Computed values

Compound; Space group; Method; ρ [g/cm3]; Mean distance to the closest neighbouring atom [Å]; Unit-cell parameter a [Å]; Cell parameter along the c axis [Å]; Mean Os-site bond distance (CN = 12) [Å]
AlOs4; I4/m; DFT-PBEsol; 18.74; 2.666; 6.047; 3.819; 2.701